compound  symmetry  theory  result
stannite-type Cu₂FeGeSe₄  -  HSE  phonon mean free path at which the normalized cumulative κL reaches 0.5 (BTE with HSE06, T = 300 K) 148.3 nm; relative contribution of four-phonon processes to the scattering of heat-carrying modes at 300 K, from the Boltzmann transport equation with HSE06 14.7 %
Mg₃ZnSe₄  Pmn2₁  r²SCANh  atomic volume 25.4 Å³ per atom
Ti₄MoCo₃  P4/mmm  r²SCAN  shear modulus 87 GPa; Young's modulus 222 GPa
ZnAl₂GeN₄  I4̄2m  HSE  calculated smallest valence-to-conduction band separation at the same k-point 4.23 eV; calculated fundamental gap including spin–orbit effects 4.22 eV